Calculations on a surface Hf atom (bonded to 6 O; 0.8 Å below the adsorbate-free surface's top heavy atom) beside intact adsorbed H2O2 on clean monoclinic HfO₂(001) slab (coverage 0.95 per nm²) with r2SCAN+rVV10 (remark: the surface is metastable, as it has a lower form; at best metastable, as a reacted form is lower; a bond of the surface opens) yield a shortest bond length Hf-O of 2.05 Å and a longest bond length Hf-O of 2.26 Å.